Task: estimate the r2SCAN+rVV10 result for β-Si$_{3}$N$_{4}$(10$\bar{1}$0) (bare starting surface) after loss of 0.8 N/nm² and uptake of 3 F per N lost (1.32 nm² cell) (remark: a rebuilt layer, which a real surface needn't reach).
Answer: valence band edge of the top half of the slab, referenced to the vacuum level -6.64 eV and E$_{LUMO}$ − E$_{vac}$ for the upper half of the slab -3.24 eV